Calculated properties

V₂Pd₈Au (space group C2/m) by r²SCAN => nearest neighbours (V–Pd) 2.65 Å, nearest neighbours (Pd–Au) 2.75 Å